DFT results

tetragonal HfPdCu in P4/mmm by PBEsol -> C33 305.9 GPa, C44 72.07 GPa, polycrystalline Poisson's ratio ν (Hill average) 0.344
PbCdI4 in C2/m by SCAN+rVV10 (remark: doubtful: it includes the strain energy of another functional's geometry) -> formation energy from the elements -0.88 eV/atom
MgCdHg2Se4 in I-42m by TASK -> calculated widest DOS gap near the Fermi level E_F 1.320 eV, calculated occupied-unoccupied gap 1.320 eV
tetragonal MnGaGe in P4/nmm by PBEsol+DMFT -> largest paramagnetic-state d-shell local moment at long times 1.825 Bohr magnetons, instantaneous d-shell moment (maximum over sites) 2.521 Bohr magnetons
rhombohedral MgSc2Hf in R-3m, neutral scandium on the hafnium site (Sc_Hf), 36-atom cell, from the pure elements by LDA (remark: doubtful: it includes the strain energy of another functional's geometry) -> defect formation energy -0.06 eV
CrRh8 in I4/mmm, neutral Rh vacancy (next to 2 Cr and 10 Rh), 27-atom cell, Rh-rich by PBEsol (remark: doubtful: the cells may differ in a second way, such as a distortion that only some of them made, so their differences needn't come from the stated change) -> defect formation energy 2.57 eV
tetragonal NaTlO2 in I41/amd by PBEsol -> atomic volume 13.5 Å³/atom
monoclinic Mg3Ag2Ga9 in C2/m by r²SCAN -> a-axis length 12.86 Å, cell parameter along the b axis 9.685 Å, unit-cell parameter c 4.284 Å